DFT results

Cs2SnI6 [Fm-3m]
functional: rev-vdW-DF2
remark: without LO-TO splitting
ω_max(Γ): 152 1/cm

LaVI5O16 [P21/c]
functional: r²SCAN0
formation energy per atom: -0.99 eV/atom

Nb
functional: BEEF-vdW
speed of sound for longitudinal waves: 4.96 km s⁻¹
transverse speed of sound: 1.85 km s⁻¹
Debye characteristic temperature: 233 K
lab value: longitudinal speed of sound = 4.92 km/s (polycrystal, 293 K), transverse speed of sound = 2090 m/s, Debye temperature = 265 K (calorimetric, fit at T near theta/2)

AuIn2 [Fm-3m]
functional: r2SCAN
bulk modulus: 68 GPa